Simulation summary

* Ba2 Cu1 P3 Zn2 (P6<sub>3</sub>/mmc): DFT-r2SCAN shear modulus of elasticity 42.6 GPa, Young's modulus 105 GPa, Poisson ratio 0.23, ρ 5.17 g/cm^3, hydrostatic bulk modulus 64.5 GPa, universal anisotropy factor A<sub>U</sub> 0.06
* Mg1 Pd9 Ta2 (I4/mmm): DFT-r2SCAN DOS(E<sub>F</sub>) (with SOC) 0.25 per eV per atom
* Ca1 La1 Ni4 Sn2 (P-6m2): DFT-r2SCAN Drude plasma energy ħΩ_p 4.85 eV, root-mean-square Fermi velocity 5.50 ×10⁵ m/s, product of resistivity and mean free path 12.3 ×10⁻¹⁶ Ω m², minimum unscreened plasma frequency 2.74 eV, maximum plasma frequency 5.61 eV, ρλ product along the best axis 9.61 ×10⁻¹⁶ Ω m²
* Al1 V1 W2 (Ama2): DFT-r2SCAN unscreened Drude plasma energy 2.24 eV, lowest bulk plasmon energy 21.74 eV, solar absorptance at zero transmittance 40 %, luminous transmittance T<sub>lum</sub> for a 10 nm thin film 15 %, hyperbolic window width 0.00 eV, mean interband ε″ (800–2500 nm) 52
* In1 Pd6 W1 (P4/mmm): DFT-r2SCAN distance between nearest palladium atoms 2.72 Å, closest W–Pd contact distance 2.72 Å, closest Pd–In contact distance 2.78 Å
* Au2 Sn1 Zn2 (I4/mmm): DFT-r2SCAN bulk elastic modulus 94 GPa
* La6 N1 P2 Se3 (C2/m): r²SCAN+rVV10 perceptual lightness L* 52, CIE 1976 a* coordinate -8, yellowness (b*) -10, C* (CIELAB color) 13
* Sr2Ir4AlSi3 (P-4m2): DFT-r2SCAN atomic volume 17.8 Å³/atom
* Pt6AgZn (P4/mmm): DFT-r2SCAN average Bader volume of Pt 16.4 Å3, average Bader volume of Ag 13.4 Å3, average Bader volume of Zn 9.6 Å3
* Mo3 Nb4 Ti1 (Pmmm): DFT-r2SCAN formation energy from the elements -0.09 eV/atom
* Ba2 P2 Sn1 (P2<sub>1</sub>/c): r²SCAN+rVV10 DOS effective mass m<sub>d</sub>* of the conduction band 1.7 m_0, N<sub>C</sub> (300 K) 5.4e+19 cm^-3, splitting between the lowest and second-lowest conduction bands 0.07 eV, hole mass 0.90 m_0, valence band DOS mass 1.2 m_0, N<sub>v</sub> at 300 K 3.5e+19 cm^-3
* Cr5 Ga1 Se8 (F-43m): DFT-r2SCAN shear modulus of elasticity 31.9 GPa, Young's modulus 84.0 GPa, Poisson ratio 0.32, ρ 5.34 g/cm^3, hydrostatic bulk modulus 75.7 GPa, universal anisotropy factor A<sub>U</sub> 0.21
* GdScSi (I4/mmm): DFT-r2SCAN interband imaginary permittivity ε″ at 3 eV 12, interband imaginary permittivity ε″ at 5 eV 7.7
* C1 Ga2 V3 (P4<sub>1</sub>32): DFT-r2SCAN bulk elastic modulus 206 GPa
* Fe1 O6 Pb1 Pu1 (P-31c): r²SCAN+U m* of holes parallel to the (001) plane 6.2 m_0, hole mass parallel to the c-axis 1.4 m_0
* C<sub>6</sub>H<sub>8</sub>Mn<sub>3</sub>O<sub>10</sub>P<sub>2</sub> (P2<sub>1</sub>/c): r²SCAN+rVV10 saturation magnetisation μ_0M_s 0.17 T